HISS gives low-density amorphous InGaZnO₄ (5.53 g/cm³) with one O atom replaced by N (parent site O, CN = 3: Ga 1.85 Å, Zn 1.87 Å, Zn 1.97 Å, Fermi level: CBM, references: ½N₂, ½O₂) (remark: a learned potential made the glass; not checked against measurements, and a related check on crystals missed; one site in one model) a charged-state formation energy (q = +1) of 5.90 eV and a charged-state formation energy (q = -1) of 4.30 eV.

LAK on r²SCAN geometries predicts that Si-doped GaAs (F-43m, 6.25% of As sites substituted, 1.4×10²¹ cm⁻³) (neutral dopants arranged periodically, fixed undoped r2SCAN cell, without spin-orbit interaction) (remark: not checked against measurements) has a rigid-band Fermi energy measured downward from the valence band edge of the dopant-free host at matched hole density of 0.342 eV and a D(E_F) for rigid bands of the pure host at matched hole density of 6.5e+21 per eV per cm³.